Simulation summary

* CaGe6Mg8Sr (space group I4/mmm): HSE06 (remark: doubtful: it includes the strain energy of another functional's geometry) mixing energy relative to SrMg4Ge3 and CaMg4Ge3 in the P4/mmm structure 1.039 meV/atom